First-principles data

zincblende SiGe (F-43m, #216), (110) surface, 7.9-Å-thick slab passivated with hydrogen by DFT (r2SCAN) => E_surf with the bulk solid and H₂ molecules as reference states 0.245 J m-2
4H-Ge, (0001) surface, 19.7-Å-thick slab passivated with hydrogen by DFT (r2SCAN) (remark: doubtful: it includes the strain energy of another functional's geometry) => E_surf with the bulk solid and H₂ molecules as reference states 0.280 J m-2
3C-SiC (F-43m), (110) surface, 6.2 Å film, hydrogen-capped by DFT (r2SCAN) (remark: doubtful: it includes the strain energy of another functional's geometry) => E_surf with the bulk solid and H₂ molecules as reference states -0.067 J m-2